First-principles data

Formula  Space group  Case  Theory  Remark  Formation energy with Fermi level in mid gap [eV]
ZrY2CaO6  R3  Ca-on-Y antisite defect, 3a site (0, 0, 0.72), most favorable growth conditions for the defect  r²SCAN with HSE06 band edges  -  -0.60
rutile GeO2  P4_2/mnm  Mn on the Ge site, in the growth environment that most promotes this defect  r²SCAN with HSE06 band edges  -  0.05
sillenite-type TiBi12O20  -  Mn on the Ti site, in the growth environment that most promotes this defect  r²SCAN with HSE06 band edges  -  -0.05
Ca2LaNbO6  Pc  Cr on Nb's site, in the growth that favours it most  r²SCAN with HSE06 band edges  -  0.68
Mo3InLiO8  P3m1  Nb on the Mo site, in the growth environment that most promotes this defect  r²SCAN with HSE06 band edges  -  1.05
β-TeO3  -  Cu interstitial, chemical potential limit: equilibrium with host decomposition phases  r²SCAN with HSE06 band edges  further charges may be stable  -0.39
monoclinic wolframite NbScO4  -  O self-interstitial, in the growth environment that most promotes this defect  r²SCAN with HSE06 band edges  -  2.76
monoclinic HfO2  P21/c  Bi on Hf's site, in the growth that favours it most  r²SCAN with HSE06 band edges  further charges may be stable  0.67